{"compound": "rock salt Al0.75Sc0.25N with Be on 6.25% of the cation sites and compensating vacancies on 2.08% of the N sites", "system": "stress-free, one quasi-random Al33Sc12Be3N47 cell", "method": "LDA", "remark": "not checked against measurements", "unit-cell parameter a [Å]": 4.135}
{"compound": "gas-phase ligand exchange Mo(N(CH3)2)4 + BH3 → MoH(N(CH3)2)3 + BH2N(CH3)2", "method": "r2SCAN-D4//ωB97X-D3(BJ)", "remark": "not checked against measurements", "enthalpy change at 298 K from the separated reactants to the singlet activated complex of step 2 of 2 [kJ mol⁻¹]": -93.9}
{"compound": "W adatom on a freestanding 2H-WSe2 monolayer", "method": "r2SCAN+rVV10", "ground-state charge for electron chemical potential at midgap [e]": 0.00}
{"compound": "wurtzite AlN with 12.5% Mg and 4.17% Mo on the cation sublattice", "system": "cell relaxed to zero stress, single Al40Mg6Mo2N48 SQS, all units switched together via the layered hexagonal phase", "method": "PBEsol", "remark": "the same calculation in r2SCAN+rVV10 missed its lab check; real films switch at far lower fields", "homogeneous-switching coercive field from the path's steepest slope, forward [MV/cm]": 16.7, "Ec (intrinsic, max. path slope, backward) [MV/cm]": 17.2}
{"compound": "w-AlN:(Zn,O) with Zn substituting 2.08% of cations and O substituting 2.08% of anions", "system": "zero pressure, one Al47ZnN47O SQS", "method": "LDA", "static k value perpendicular to the c-axis at fixed strain": 8.10, "static relative permittivity εr along c at constant strain": 9.55}
{"compound": "O diffusion along the Σ3 (111)[1-10] symmetric tilt grain boundary in fcc Al", "method": "PBEsol", "remark": "the same calculation in r2SCAN missed its lab check", "Em(O_i) along [1-10] [eV]": 0.78, "Em(O_i) along [11-2] [eV]": 0.78}
{"compound": "amorphous hydrogenated silicon nitride (SiN:H) with 20 atomic percent hydrogen (simulation cell Si44N62H26)", "system": "reaction Si-N + H2O → Si-OH + H-N of one molecule with one Si-N bond, mean from a sample of 3 typical bonds", "method": "r2SCAN on r2SCAN+rVV10 geometries", "remark": "barely checked against measurements; the glass is a bond-switching model; probably about 0.2 eV too low, to judge by coupled cluster on molecules; many such bonds gave no path; at some sites the attacked bond doesn't fully break; at some sites it includes a lasting rearrangement of the glass", "barrier height ΔE‡ relative to the infinitely separated molecule and glass [eV]": 2.11}
{"compound": "amorphous La2O3 with one added Ru atom", "system": "averaged over cells with only the lowest-energy site of each counted", "method": "PBEsol on r2SCAN geometries", "remark": "not checked against measurements; a learned potential made the glass; this method may prefer other sites", "ε(4+/3+) − Ev [eV]": 0.72, "ε(3+/2+) − Ev [eV]": 1.52, "ε(2+/+) − Ev [eV]": 2.00, "ε(+/0) − Ev [eV]": 2.32}
{"compound": "alpha-quartz SiO2", "system": "Se_{O}, total magnetic moment 1 μB for q = -1 and 0 μB for q = -2, metastable configuration at q = -1", "method": "DD-r2SCAN", "remark": "one charge is never the lowest (negative U); such values missed their lab check", "photon energy of vertical emission on electron capture at charge -1, if radiative [eV]": 2.37, "optical ionization energy (vertical) for electron detrapping from charge -2 [eV]": 4.52, "vertical PL energy, valence band hole captured by the defect at q = -2 [eV]": 6.06, "optical ionization energy (vertical) for hole detrapping from charge -1 [eV]": 8.21}
{"compound": "gas-phase dissociative electron attachment e⁻ + AlH(iPr) → AlH⁻ + iPr", "method": "CCSD(T)//ωB97X-D3(BJ)", "remark": "not checked against measurements", "thermochemical onset at 0 K [eV]": 1.29}
{"compound": "H interstitial close to the Si(001)/Si3N4 interface", "system": "0.3 Å into the Si from interface 2, bonded to 1 N at charge +1, bonded to 1 N at charge -1, Fermi level at the VBM of Si, against H2 molecules", "method": "r2SCAN", "remark": "one site in one model; not checked against measurements", "formation energy (q = +1) [eV]": -0.06}
{"compound": "Si-doped polar orthorhombic HfO2 (Pca2₁) with Si on 6.25% of cation sites", "system": "(001) film, -2% biaxial strain, one Hf30Si2O64 SQS", "method": "r2SCAN+rVV10", "mean qB(Si) [e]": 3.29, "mean qB(Hf) [e]": 2.73, "mean qB(O) [e]": -1.38}
{"compound": "an O vacancy in amorphous In-Ga-Zn oxide (In:Ga:Zn = 1:1:2)", "system": "162-atom sample no. 1", "method": "HSE06", "remark": "a learned potential made the glass; not checked against measurements; the RPA puts such levels lower in energy; corrected for the glass's own relaxation", "defect level +2/0 below EC (positive = below the CBM), with each charge state at its minimum-energy site [eV]": 0.09}
{"compound": "Si36O75H6 model of amorphous SiO2 with a 1:6 OH-to-Si ratio", "system": "one He atom, at the saddle point, passing through a ring of 7 Si and 7 O at one cell's bottleneck, centered 1.98 Å from the nearest atom of the glass before gas insertion, closest approach He to H 2.07 Å", "method": "r2SCAN+rVV10", "remark": "the glass is a bond-switching model", "q_Bader(He) [e]": -0.02, "maximum host-atom displacement [Å]": 0.16, "deformation energy of the glass [eV]": 0.05}
{"compound": "cubic GaAs", "space_group": "No. 216", "system": "uniaxial tension along [100] superimposed on a constant hydrostatic pressure of 8 GPa, other stress components relaxed, stress and strain relative to the hydrostatic state", "method": "HSE06 on r2SCAN geometries", "remark": "not checked against measurements; in r2SCAN an instability sets in before the peak", "estimated ideal tensile strength σ_ideal at the r2SCAN peak-stress strain [GPa]": 25.7}
{"compound": "(100)-oriented Si0.5Ge0.5 with a 2×1 surface whose dimer atoms each carry one H", "system": "etch step (*Si)2Ge(OH)2 + H2O(g) → (*Si)Ge(OH)3 + *SiH (H2O breaking the Ge-Si back bond; once the site has reacted with 1 H2O), Ge site with initial bond lengths Ge-O 1.79, 1.80 Å and Ge-Si 2.40, 2.41 Å, breaking the 2.41 Å bond, 1.22 nm² cell", "method": "transition-state theory on rev-vdW-DF2//r2SCAN+rVV10", "remark": "r2SCAN+rVV10 missed its lab check on barriers; one random arrangement of the alloy", "log10 of the reaction rate per free site in s⁻¹ from the gas phase at 1 Torr and 25 °C": -18.2, "log10 of the reaction rate per free site in s⁻¹ from the gas phase at 1 Torr and 250 °C": -9.7, "log10 of the reaction rate per free site in s⁻¹ from the gas phase at 1 Torr and 600 °C": -5.0, "log10 of the rate constant in s⁻¹ for reaction from the adsorbed state at 25 °C": -14.7, "log10 of the rate constant in s⁻¹ for reaction from the adsorbed state at 250 °C": -3.2, "log10 of the rate constant in s⁻¹ for reaction from the adsorbed state at 600 °C": 2.9}
{"compound": "RuSi", "space_group": "Pm-3m", "system": "Cu on Si's site", "method": "r2SCAN + defect scattering theory", "remark": "not checked against measurements; may not be converged with the cell's size", "residual resistivity increase per at.% of defects, dilute limit [μΩ cm per at.%]": 9.60}
{"compound": "Mn at the Σ7 [0001] symmetric tilt grain boundary with (21-30) boundary plane in hcp Ru", "system": "substituted for Ru, areal solute concentration 1.64 atoms/nm²", "method": "r2SCAN + Landauer transport", "remark": "this method missed its lab check on pure metals' clean boundaries; what a magnetic solute adds depends strongly on the functional; may not be converged", "AR_↑ [fΩ m²]": 1.41, "AR_↓ [fΩ m²]": 1.38}
{"compound": "orthorhombic HfO2", "space_group": "No. 29", "system": "S_{O}, site 4a, local environment Hf: 3, O: 1, mean bond length at the site 2.21 Å", "method": "r2SCAN", "remark": "this charge state isn't settled", "shortest S–Hf bond length, q = -2 [Å]": 2.39, "displacement of S from the lattice site in charge state -2 [Å]": 0.35, "shortest S–Hf bond length, q = -4 [Å]": 2.38, "displacement of S from the lattice site in charge state -4 [Å]": 0.37}
{"compound": "interstitial Al atom in organosilicate glass (SiCOH) with one methyl per three Si atoms", "system": "charge state 0, averaged over cells", "method": "r2SCAN", "remark": "the glass is a bond-switching model", "Bader charge of Al in the initial-state minimum before the hop [e]": 2.21, "total spin moment at the initial state (IS) of the hop [μB]": 1, "distance between Al and the closest neighboring atom in the initial configuration for migration [Å]": 1.70, "lattice strain energy of the amorphous network before the migration jump [eV]": 9.63}
{"compound": "HfZrO4", "space_group": "Pc", "system": "vacancy of Zr next to interstitial H, polar orthorhombic phase, Hf and Zr in alternate (001) planes, charge -1, C1 symmetry, atom: the defect's O, with 1 O, 1 Zr and 2 Hf as neighbours", "method": "r2SCAN", "on-site force constant along the stiffest axis (all other atoms fixed) [eV/Å²]": 24.3, "on-site IFC (intermediate axis, other atoms fixed) [eV/Å²]": 14.9, "on-site force constant along the softest direction (all other atoms fixed) [eV/Å²]": 4.70}
{"compound": "gas-phase electron-impact dissociative ionization e + TeHBr → TeH⁺ + Br + 2e", "method": "ωB97M-V//ωB97X-D3(BJ)", "remark": "not checked against measurements", "thermochemical onset at 0 K [eV]": 11.00}
{"compound": "oxygen vacancy (V_O) close to the interface between amorphous HfO2 and amorphous Al2O3", "system": "at a depth of 1.9 Å in amorphous Al2O3 from interface 2, with 3 Al and 1 Hf nearest neighbors", "method": "HISS", "remark": "one site in one model; a nearby site is lower; a lower state of another sort isn't counted; not converged with the cell's size; a lower structure may be missing; the same calculation in HSE06 missed its lab check", "effective correlation energy U_eff at charge state +1 [eV]": -1.44}
{"compound": "single Bi adatom on one-layer MoS2", "system": "not reacted with the substrate", "method": "HSE06+D3(BJ)//r2SCAN+rVV10", "remark": "the same calculation in r2SCAN+rVV10 missed its lab check", "energy required to remove the adatom from the surface to vacuum as a free atom [eV]": 0.55}